Computed values

Ca2AgCuF8 [P-1, #2]; r²SCAN+U; occupation n_4d per Ag atom 9.3; Ag 4d-band center vs. VBM (occupied states) -2.26 eV; occupation n_3d per Cu atom 9.1; Cu 3d-band center vs. VBM (occupied states) -3.09 eV; occupation n_2p per F atom 5.7; F 2p-band center vs. VBM (occupied states) -2.99 eV
ZrPoS [P3m1, #156]; r²SCAN+rVV10; occupation n_4d per Zr atom 2.8; occupation n_6p per Po atom 4.2; mean energy of the filled polonium 6p states measured from the Fermi level -2.74 eV; occupation n_3p per S atom 4.6; mean energy of the filled sulfur 3p states measured from the Fermi level -4.32 eV
Nb3Mn7FeIn [P3m1, #156]; r²SCAN; occupation n_5s per In atom 1.2; mean energy of the filled indium 5s states measured from the Fermi level -6.73 eV; occupation n_5p per In atom 2.7; mean energy of the filled indium 5p states measured from the Fermi level -3.32 eV
Ca3LaPt8 [P3m1, #156]; r²SCAN; occupation n_5d per La atom 2.3; mean energy of the filled lanthanum 5d states measured from the Fermi level -3.35 eV; occupation n_4f per La atom 0.2; mean energy of the filled lanthanum 4f states measured from the Fermi level -2.58 eV; occupation n_5d per Pt atom 9.1; mean energy of the filled platinum 5d states measured from the Fermi level -3.34 eV
BaSnS2 [Pnma, #62]; r²SCAN+rVV10; occupation n_5p per Ba atom 6.0; Ba 5p-band center vs. VBM (occupied states) -12.63 eV; occupation n_5s per Sn atom 1.8; Sn 5s-band center vs. VBM (occupied states) -5.52 eV; occupation n_5p per Sn atom 1.9; occupation n_3p per S atom 5.0
Tl2SrV3F12 [C2/m]; r²SCAN+U; occupation n_6s per Tl atom 1.9; mean energy of the filled thallium 6s states measured from the Fermi level -5.04 eV; occupation n_6p per Tl atom 0.4; mean energy of the filled thallium 6p states measured from the Fermi level -6.08 eV; occupation n_3d per V atom 3.1; mean energy of the filled vanadium 3d states measured from the Fermi level -2.96 eV
C8H6ClNO4 [P-1]; r²SCAN+rVV10; occupation n_2p per C atom 2.7; C 2p-band center vs. VBM (occupied states) -4.50 eV; occupation n_1s per H atom 0.7; H 1s-band center vs. VBM (occupied states) -4.91 eV; occupation n_2p per O atom 4.4; O 2p-band center vs. VBM (occupied states) -3.02 eV
BiCuHfS4 [Imma, #74]; r²SCAN; occupation n_6s per Bi atom 2.0; Bi 6s-band center vs. VBM (occupied states) -10.14 eV; occupation n_6p per Bi atom 2.1; occupation n_3d per Cu atom 9.8; Cu 3d-band center vs. VBM (occupied states) -1.47 eV; occupation n_5d per Hf atom 2.6
Hf4Co2In5 [P2/m, #10]; r²SCAN; occupation n_5p per In atom 2.2; mean energy of the filled indium 5p states measured from the Fermi level -3.14 eV
MgAu2Al3 [Pmc21, #26]; r²SCAN; occupation n_5d per Au atom 9.6; mean energy of the filled gold 5d states measured from the Fermi level -6.06 eV; occupation n_3p per Al atom 2.4; mean energy of the filled aluminum 3p states measured from the Fermi level -4.07 eV
Na2ZrBr6 [R-3, #148]; r²SCAN+rVV10; occupation n_4d per Zr atom 2.5; occupation n_4p per Br atom 5.4; Br 4p-band center vs. VBM (occupied states) -1.38 eV
Co2Ti3W(PO4)6 [R3, #146]; r²SCAN+U; occupation n_3d per Co atom 7.2; Co 3d-band center vs. VBM (occupied states) -4.52 eV; occupation n_3d per Ti atom 1.9; Ti 3d-band center vs. VBM (occupied states) -5.61 eV; occupation n_5d per W atom 3.9; W 5d-band center vs. VBM (occupied states) -3.11 eV
Tl2ZnNiF6 [P4/mmm, #123]; r²SCAN+U; occupation n_6s per Tl atom 1.9; Tl 6s-band center vs. VBM (occupied states) -1.87 eV; occupation n_6p per Tl atom 0.5; Tl 6p-band center vs. VBM (occupied states) -3.67 eV; occupation n_3d per Zn atom 10; Zn 3d-band center vs. VBM (occupied states) -4.22 eV
C5H3Ag2N3O5 [P21/c]; r²SCAN+rVV10; occupation n_2p per N atom 2.8; N 2p-band center vs. VBM (occupied states) -5.96 eV; occupation n_1s per H atom 0.6; H 1s-band center vs. VBM (occupied states) -6.67 eV
Ag2GeF8 [C2/m, #12]; r²SCAN+rVV10; occupation n_4d per Ag atom 9.3; Ag 4d-band center vs. VBM (occupied states) -2.26 eV; occupation n_4s per Ge atom 0.5; Ge 4s-band center vs. VBM (occupied states) -8.34 eV; occupation n_4p per Ge atom 0.7; Ge 4p-band center vs. VBM (occupied states) -5.42 eV
Ca8Bi5As [I-4, #82]; r²SCAN+rVV10; occupation n_4p per As atom 4.9; mean energy of the filled arsenic 4p states measured from the Fermi level -1.49 eV